DFT results

Formula & Symmetry & Method & Bulk modulus [GPa] \\
\hline
Si2S & P21/m & BEEF-vdW & 30 \\
Ag$_2$Pd$_3$Pt & P2$_1$/m & PET-OMat-S (machine-learned potential) & 146 \\
Ga$_5$MoSc$_2$ & I4mm & PET-OMAD-S (machine-learned potential) & 107 \\
RhSiTi & Pnma & PET-OMat-S (machine-learned potential) & 181 \\
SeTeZn$_2$ & P4mm & optB88-vdW & 23 \\
Cd$_2$Hg$_5$S$_2$Te$_6$Zn & Cm & SevenNet-0 (machine-learned potential) & 34 \\
MgSc2Pt2 & P4/mbm & GGA-PBEsol & 116 \\
Ga2ScIn3N6 & P1 & PET-OMat-S (machine-learned potential) & 134 \\